Calculated properties

Crystal	System	Functional	Result
the second transition state in the aqueous cleavage of the Si-C bond of Si(OH)2F-CH2SiH3 (a cluster model of SiC or SiCO) by NH2O⁻	3 further explicit waters, etchant at 1 mol/L, associative path; at this point: Si-O forms	ωB97M-V/SMD//B3LYP-D4	Wiberg bond index (WBI) for the Si-C bond to the departing group 0.67; IAO charge on the central Si atom 1.77 e; IAO charge on the leaving C -1.11 e; Si-O Wiberg bond order (forming bond) 0.24
the first transition state in the aqueous cleavage of the Si-C bond of SiF3-CH2Si(OH)3 (a cluster model of SiC or SiCO) by HF2⁻	3 further explicit waters, etchant at 1 mol/L, associative path; at this point: Si-F forms and H transfer	ωB97M-V/SMD//B3LYP-D4	Wiberg bond index (WBI) for the Si-C bond to the departing group 0.81; IAO charge on the central Si atom 1.97 e; IAO charge on the leaving C -1.20 e; Si-F Wiberg bond order (forming bond) 0.19
intermediate in the aqueous cleavage of the Si-C bond of SiF3-CH2CH2SiH3 (a cluster model of SiC or SiCO) by HF	3 further explicit waters, etchant at 1 mol/L, associative path; at this point: adduct	ωB97M-V/SMD//B3LYP-D4	Wiberg bond index (WBI) for the Si-C bond to the departing group 0.75; IAO charge on the central Si atom 1.96 e; IAO charge on the leaving C -0.74 e